{"formula": "TiO2(001) (anatase, hydroxylated, terminal OH at 4.7 nm⁻²)", "case": "Xe atom (no bond to the surface) of reacted XeF2 (split into Xe (with no bond to the surface) and 2 × F (on Ti)), surface concentration Γ = 0.78 nm⁻²", "xc": "r2SCAN ΔSCF on r2SCAN+rVV10 geometries", "remark": "its lab check passed, but had no case like this; the real surface's full reconstruction is left out; other products may be lower", "binding energy Eb of the xenon 3d5/2 level with respect to the vacuum level of the surface without adsorbates (calibrated to one measured line) [eV]": 675.12}